{"formula": "CoFeZr", "sg": "Imma", "case": "(013) slab", "xc": "r2SCAN meta-GGA", "work function [eV]": 4.04}
{"formula": "VTa2B4", "sg": "Immm", "case": "(112) slab", "xc": "DFT (PBEsol)", "work function [eV]": 4.48}
{"formula": "Pt3NbTa2", "sg": "Pmma", "case": "(100) slab", "xc": "r2SCAN meta-GGA", "work function [eV]": 4.93}
{"formula": "Ta4CoBe", "sg": "P4/mcc", "case": "(001) surface, no spin", "xc": "r2SCAN meta-GGA", "work function [eV]": 4.51}
{"formula": "TcNb3", "sg": "Fm-3m", "case": "(110) slab", "xc": "r2SCAN meta-GGA", "work function [eV]": 4.42}
{"formula": "NiHfSi", "sg": "Pnma", "case": "(013) slab, spin-paired calculation", "xc": "r2SCAN meta-GGA", "work function [eV]": 4.23}
{"formula": "Ni4Fe", "sg": "Cmmm", "case": "(131) slab", "xc": "r2SCAN meta-GGA", "work function [eV]": 4.64, "measured": "Ni4Fe (Fm-3m): work function 5 eV"}
{"formula": "CrAu4", "sg": "I4/m", "case": "(231) surface", "xc": "r2SCAN meta-GGA", "work function [eV]": 4.94}
{"formula": "AlZn2Ti2", "sg": "Cmmm", "case": "(041) slab", "xc": "r2SCAN meta-GGA", "work function [eV]": 4.13}
{"formula": "Ir8Fe3", "sg": "C2/m", "case": "(112) slab", "xc": "r2SCAN meta-GGA", "work function [eV]": 4.94}
{"formula": "Hf2Ni7", "sg": "C2/m", "case": "(26-1) surface, no spin", "xc": "r2SCAN meta-GGA", "work function [eV]": 4.15}
{"formula": "CuAu-I-type IrMn", "case": "(101) slab", "xc": "r2SCAN meta-GGA", "work function [eV]": 4.90}
{"formula": "Cr7Se8", "sg": "C2/m", "case": "(42-3) slab", "xc": "r2SCAN meta-GGA", "work function [eV]": 4.50}
{"formula": "Hg2CuTe3", "sg": "Imm2", "case": "(010) slab", "xc": "r2SCAN meta-GGA", "work function [eV]": 5.38}
{"formula": "InTh3C2", "sg": "P6_3/mmc", "case": "(10-12) slab", "xc": "r2SCAN meta-GGA", "work function [eV]": 3.10}
{"formula": "Zn15Rh2La2", "sg": "R-3m", "case": "(10-11) slab", "xc": "r2SCAN meta-GGA", "work function [eV]": 3.65}
{"formula": "ZrCuGe2", "sg": "P4/nmm", "case": "(113) surface", "xc": "r2SCAN meta-GGA", "work function [eV]": 4.10}
{"formula": "In2CuNa2", "sg": "R-3m", "case": "(10-11) slab", "xc": "r2SCAN meta-GGA", "work function [eV]": 2.60}
{"formula": "ordered Hf0.5Ti1.5Si", "sg": "Fmm2", "case": "(110) slab", "xc": "r2SCAN meta-GGA", "work function [eV]": 3.59}
{"formula": "Ca3InO", "sg": "Pm-3m", "case": "(210) surface", "xc": "r2SCAN meta-GGA", "work function [eV]": 2.78}
{"formula": "Ga4Mn3", "sg": "C2/m", "case": "(001) slab", "xc": "r2SCAN meta-GGA", "work function [eV]": 4.90}
{"formula": "Ir2Ni3", "sg": "C2/m", "case": "(101) slab", "xc": "r2SCAN meta-GGA", "work function [eV]": 4.55}
{"formula": "NbRhSi", "sg": "Pnma", "case": "(013) surface", "xc": "r2SCAN+rVV10", "work function [eV]": 4.42}
{"formula": "Zr3SiO", "sg": "Cmcm", "case": "(130) slab", "xc": "r2SCAN meta-GGA", "work function [eV]": 3.63}